Simulation summary

## Sc4MgCaO8 (space group R3m, no. 160), Zr_{Sc} center (4-fold site), sublattice concentration 1/16
r2SCAN results
remark: doubtful
substitution energy E_sub: 2.0 eV

## Pb2CdSnSe4 (space group R-3m), neutral Pb-on-Sn antisite, 32-atom cell
r2SCAN+SOC results
calculated width of the largest electronic gap close to EF: 0.261 eV
calculated gap between the highest occupied and lowest unoccupied levels: 0.261 eV

## ZnSnSeTe, neutral Sn_{Zn} center in a sheet, pure-element reservoirs, 36-atom supercell
r2SCAN results
E_form: 1.1 eV

## Ga2TeSe (space group P3m1), neutral Se vacancy (site 3 of 3), 36-atom cell, from the pure elements
HSE06+D3(BJ) results
remark: doubtful: it includes the strain energy of another functional's geometry
E_form: 3.9 eV

## FrZnBi (space group P-6m2), (11-20) surface, 7.0 Å film
PBEsol results
ionization potential: 3.6 eV

## ordered AlP0.25As0.5Sb0.25 (space group I-42m, no. 121)
PBEsol results
remark: without LO-TO splitting
maximum zone-center phonon frequency (no LO-TO splitting): 408 cm^-1

## ZnW8N9 (space group R3m), far pair
HSE06 results
remark: doubtful: it includes the strain energy of another functional's geometry
pair association energy (negative favors association): 0.391 eV

## Sn2Cu3Ni3 (space group Pmmm, no. 47)
HSE06 results
density of electronic states g(E) within roughly 0.4 eV on either side of the Fermi level: 0.348 states/eV per atom

## CdRb2F2Cl2, (100)-oriented film, film thickness ~9 Å, plane indexed on the ordered lattice, Zn replacing the outermost Cd atoms
vdW-DF-cx results
ionization potential: 5.9 eV

## SrYCuS3 (space group P21/m)
SevenNet-l3i5 (machine-learned potential) results
heat of formation: -1.7 eV/atom

## CuRu6Ta5 (space group Immm, no. 71)
PBEsol results
Debye temperature from elastic constants: 314.8 K

## Rh5IrTi2 (space group I4/mmm, no. 139)
PET-MAD-S 1.6 (machine-learned potential) results
heat of formation: -0.7 eV/atom